compound & case & theory & remark & result \\
\hline
non-crystalline SiO2 bearing 4.1 surface OH groups per nm² & reaction O-H* + SiH3Me → O-SiH2Me* + H2 (first ligand exchange), cell area 1.45 nm² & rev-vdW-DF2//r2SCAN+rVV10 & not checked against measurements; one patch of a glass that a learned potential made & binding energy of the reactant to the surface (negative if bound) -0.51 eV; E_rxn (non-interacting reactants to non-interacting products) -1.10 eV; E_rxn at the preferred site among those considered (non-interacting reactants to non-interacting products) -1.17 eV; energy of the adsorbed products relative to the separated reactants, prior to desorption -1.15 eV; gaseous product desorption energy 0.05 eV \\
silicon (100)-(2×1) with a single chlorine on each dimer atom & etch step Cl2(g) → Cl (held as an anion, near the surface but with no covalent bond to it) + Cl (on the site's own Si and its neighbour Si), with the surface's Si-Si (the named bond) parted (the first reaction of Cl2 near the Si-Si dimer bond of (*Ge)2(*SiCl)SiCl; Ge in place of two of the site's Si neighbours), 1.18 nm² supercell & HSE06-D3(BJ)//r2SCAN+rVV10 & not checked against measurements & adsorption energy E_ads prior to reaction, with negative values for exothermic adsorption -0.20 eV; ΔE from the separated reactants to the product -0.01 eV \\